* Sc in place of one Si atom 2.3 Å below the Mo/Si-terminated tetragonal MoSi2(110) surface: rev-vdW-DF2 Sc height above the topmost atoms of the clean surface -2.20 Å, Sc off-centering distance 0.10 Å, closest scandium–silicon contact distance 2.66 Å, closest scandium–molybdenum contact distance 2.66 Å, Bader net atomic charge Q(Sc) 1.27 e, maximum relaxation distance of any host atom 0.23 Å